formula & symmetry & case & functional & result \\
\hline
Zr5N5O2 & C2/m, #12 & neutral carbon at an interstitial site, 36-atom supercell & r2SCAN+SOC & density of electronic states g(E) within roughly 0.4 eV on either side of the Fermi level 0.087 states/eV per atom \\
PtBa2Si & Amm2, #38 & (010) surface, thickness t = 7.5 Å & GGA-PBEsol & calculated Eg 0.00 eV \\